{"formula": "monoclinic hafnia", "sg": "P21/c", "case": "P_O, charge 0, spin 1/2, on the O site with 3 Hf at a mean 2.08 Å, about C1 symmetry, nucleus: Hf with 6 O at 2.06 to 2.28 Å and 1 P at 2.45 Å, 2.45 Å from the atom with the most spin", "xc": "r2SCAN on HSE06 geometries", "remark": "this charge is never the stable one; the isotropic part lacks core polarization", "isotropic hyperfine coupling constant of ¹⁷⁷Hf [MHz]": 72.4, "¹⁷⁷Hf anisotropic hyperfine parameter b (A∥ = a + 2b) [MHz]": 7.11}
{"formula": "HZO", "sg": "Pc", "case": "V_O–C_O, polar orthorhombic phase, Hf and Zr in alternate (001) planes, charge +1, spin 1/2, on the O site with 2 Hf and 2 Zr at a mean 2.19 Å and the O site with 2 Hf and 2 Zr at a mean 2.19 Å, about C1 symmetry, nucleus: Hf with 5 O at 2.04 to 2.20 Å and 1 C at 2.19 Å, 2.19 Å from the atom with the most spin", "xc": "DD-PBE0 on HSE06 geometries", "remark": "this charge is never the stable one; the isotropic part lacks core polarization", "isotropic hyperfine coupling constant of ¹⁷⁷Hf [MHz]": -21.3, "¹⁷⁷Hf anisotropic hyperfine parameter b (A∥ = a + 2b) [MHz]": 0.94}